Simulation summary

hydrogen-terminated germanium (111) with one Ge-H bond per top-layer atom, etch step Cl2(g) → Cl (on a further Ge) + Cl (on a further Ge), with the surface's Ge-Ge and Ge-Ge parted, and Ge-H formed (the first reaction of Cl2 near the Ge-Ge back bond of (*Ge)2GeCl2; once the site has reacted with 1 HCl), 1.25 nm² cell / r2SCAN+rVV10 / ZPE correction to the activation energy from the adsorbed state -0.02 eV / zero-point correction to the barrier measured from the separated reactants -0.02 eV / ZPE correction to the reactant adsorption energy 0 eV / zero-point energy correction to the reaction energy relative to the separated reactants 0.00 eV
α-quartz SiO₂(0001) hydroxylated with 9.7 geminal silanols per square nanometre, reaction O-H* + Si2Cl6 → O-Si(SiCl3)Cl2* + HCl (first ligand exchange; SiCl3 = trichlorosilyl), 1.44 nm² cell / r2SCAN+rVV10 (remark: the saddle covers only part of the step) / zero-point energy correction to the activation energy from the adsorbed state -0.04 eV / difference in zero-point energy between the transition state and the separated reactants -0.03 eV